Calculated properties

Task: estimate the r2SCAN ΔSCF on r2SCAN+rVV10 geometries result for the hydroxylated monoclinic HfO2 (-111) facet with 2.3 terminal OH and 2.3 μ-OH groups per nm² (remark: its lab check passed, but had no case like this; its calibration, in a metal, may not carry over).
Answer: core-level Hf 4f7/2 binding energy (interior line, about 5 Å deep, from the vacuum level, calibrated to one measured line) 21.33 eV